Task: estimate the SevenNet-0 (machine-learned potential) result for YMn2GeSi (space group I4mm).
Answer: E_form -0.6 eV atom⁻¹